Simulation summary

Crystal & Space group & Case & Method & Remark & Result \\
\hline
ScCoNiSi2 & I-4m2 & - & r2SCAN with spin–orbit coupling & - & MAE per unit volume -0.17 MJ/m³; E$_{MCA}$ -0.073 meV per magnetic atom \\
Bi$_{2}$TbO$_{4}$Br & P4/mmm, tetragonal & Bi-on-Tb antisite, optimal growth conditions for forming the defect & r2SCAN with HSE06 band edges & further charges may be stable & defect formation energy at mid-gap 0.07 eV \\
tetragonal ZnSnP$_{2}$(110)/cubic SiGe(110) junction & - & - & HSE06 & not checked against measurements & conduction band offset of ZnSnP$_{2}$ with respect to SiGe 0.11 eV \\
SrIrF6 & C2/m & - & r2SCAN & - & principal EFG component V$_{zz}$ at the Ir site -39.8 ×10²¹ V/m²; Ir-site field-gradient asymmetry parameter 0.05 \\
GaIrV$_{2}$ & Immm, orthorhombic & - & r2SCAN with spin–orbit coupling & - & m$_{orb}$(Ir) for M ∥ b 0.043 μB \\
AlNi$_{12}$Co$_{3}$ & P4/mmm, tetragonal & - & r2SCAN & - & average Bader volume of Co 10.3 Å3; average Bader volume of Ni 11.3 Å3; average Bader volume of Al 4.9 Å3 \\
C$_{13}$H$_{12}$Cl$_{2}$N$_{2}$OZn & P$\bar{1}$, triclinic & - & r2SCAN+rVV10 shifted to the HSE06 gap & - & Abbe coefficient 6.4 \\
Al$_{14}$Ca$_{11}$O$_{32}$ & C2, monoclinic & - & r2SCAN & signs depend on the cell's orientation & electro-optic coefficient r$_{32}$ 0.16 pm/V; electro-optic coefficient r$_{43}$ 0.06 pm/V \\
MgMn2Ni9 & P4/mmm & - & r2SCAN with spin–orbit coupling & - & Mn orbital moment for magnetization along the c axis 0.013 μB; orbital moment per Mn atom (M ∥ a) 0.012 μB \\
cubic Pd$_{16}$S$_{7}$(110) with a C15 ZrW$_{2}$(110) overlayer & - & - & r2SCAN+rVV10 & the work of separation and contact potential missed their lab checks & contact potential difference Φ(ZrW$_{2}$) − Φ(Pd$_{16}$S$_{7}$) -1.40 eV \\
CsGaS2-mC16 & C2/c & electrons & HSE06 with spin–orbit coupling & - & S at carrier concentration 1e+20 cm⁻³ and T = 600 K -274 μV K⁻¹ \\
In$_{3}$MgCa$_{4}$ & R$\bar{3}$m, rhombohedral & - & r2SCAN & - & ħω of the lowest plasmon 10.38 eV; bandwidth of hyperbolic dispersion 0.00 eV \\